half-Heusler ZrRhSb, holes; r2SCAN+SOC (remark: The undoped crystal's own electrons and holes change the coefficient by 10 μV/K or more up to 10¹⁸ per cm³ at 900 K, and the second set's often at heavier doping and lower temperature too. Those values hang on the gap, and on giving electrons and holes the same relaxation time. HSE06 gives these bands a gap of 1.49 eV); maximum PF/τ at 300 K 11 ×10¹⁰ W/(m K² s); maximum PF/τ at 600 K 40 ×10¹⁰ W/(m K² s); maximum PF/τ at 900 K 81 ×10¹⁰ W/(m K² s)
Ag2SeO3 (P21/c, #14), conduction-band electrons; r2SCAN+SOC; maximum PF/τ at 300 K 4.0 ×10¹⁰ W/(m K² s); maximum PF/τ at 600 K 12 ×10¹⁰ W/(m K² s); maximum PF/τ at 900 K 19 ×10¹⁰ W/(m K² s)
CsPbF3 (R3c, #161), holes; HSE06+SOC; maximum S²σ/τ at 900 K for abs(S) ≥ 100 μV/K 17 ×10¹⁰ W/(m K² s)
PrBr3 (P63/m, #176), holes; HSE06; maximum PF/τ at 300 K 30 ×10¹⁰ W/(m K² s); maximum PF/τ at 600 K 46 ×10¹⁰ W/(m K² s); maximum PF/τ at 900 K 51 ×10¹⁰ W/(m K² s)
Ba2PdO3 (Immm, #71), conduction-band electrons; r2SCAN+SOC (remark: The undoped crystal's own electrons and holes change the coefficient by 10 μV/K or more up to 10¹⁸ per cm³ at 300 K, up to 10¹⁹ at 600 K and up to 10²⁰ at 900 K, and the second set's often at heavier doping and lower temperature too. Those values hang on the gap, and on giving electrons and holes the same relaxation time. r2SCAN usually makes a gap too narrow. HSE06 gives these bands a gap of 1.70 eV); maximum S²σ/τ at 300 K for abs(S) ≥ 100 μV/K 15 ×10¹⁰ W/(m K² s)
Sc3GaO6 (R-3, #148), holes; r2SCAN+SOC; maximum PF/τ at 300 K 16 ×10¹⁰ W/(m K² s); maximum PF/τ at 600 K 25 ×10¹⁰ W/(m K² s); maximum PF/τ at 900 K 28 ×10¹⁰ W/(m K² s)
Cd4BeSe5 (I-4), electrons; HSE06+SOC; maximum PF/τ at 300 K 1.5 ×10¹⁰ W/(m K² s); maximum PF/τ at 600 K 4.0 ×10¹⁰ W/(m K² s); maximum PF/τ at 900 K 7.2 ×10¹⁰ W/(m K² s)
CuInHfS4 (Imma, #74), conduction-band electrons; r2SCAN+SOC (remark: The undoped crystal's own electrons and holes change the coefficient by 10 μV/K or more up to 10¹⁸ per cm³ at 600 K and up to 10¹⁹ at 900 K, and the second set's often at heavier doping and lower temperature too. Those values hang on the gap, and on giving electrons and holes the same relaxation time. r2SCAN usually makes a gap too narrow. HSE06 gives these bands a gap of 1.29 eV); maximum S²σ/τ at 300 K for abs(S) ≥ 100 μV/K 2.4 ×10¹⁰ W/(m K² s); maximum S²σ/τ at 600 K for abs(S) ≥ 100 μV/K 8.2 ×10¹⁰ W/(m K² s); maximum S²σ/τ at 900 K for abs(S) ≥ 100 μV/K 20 ×10¹⁰ W/(m K² s)
Ba3ZrSn2O9 (P-3m1, #164), holes; r2SCAN+SOC; maximum PF/τ at 300 K 33 ×10¹⁰ W/(m K² s); maximum PF/τ at 600 K 54 ×10¹⁰ W/(m K² s); maximum PF/τ at 900 K 62 ×10¹⁰ W/(m K² s)
MgGa2Te4 (I-4, #82), conduction-band electrons; r2SCAN+SOC; maximum PF/τ at 300 K 9.2 ×10¹⁰ W/(m K² s); maximum PF/τ at 600 K 31 ×10¹⁰ W/(m K² s); maximum PF/τ at 900 K 54 ×10¹⁰ W/(m K² s)
Ti4SnO10 (P-1, #2), holes; HSE06+SOC; maximum PF/τ at 300 K 5.1 ×10¹⁰ W/(m K² s); maximum PF/τ at 600 K 14 ×10¹⁰ W/(m K² s); maximum PF/τ at 900 K 23 ×10¹⁰ W/(m K² s)
AgAlSiTe4 (I-4, #82), conduction-band electrons; r2SCAN+SOC; maximum PF/τ at 300 K 2.9 ×10¹⁰ W/(m K² s); maximum PF/τ at 600 K 9.4 ×10¹⁰ W/(m K² s); maximum PF/τ at 900 K 17 ×10¹⁰ W/(m K² s)